Calculated properties

| compound | space group | case | method | substitutional energy [eV] |
|---|---|---|---|---|
| GaPtV6 | No. 200 | Sn on the Ga site, site fraction 1/4 | PET-OMat-S (machine-learned potential) | 0.67 |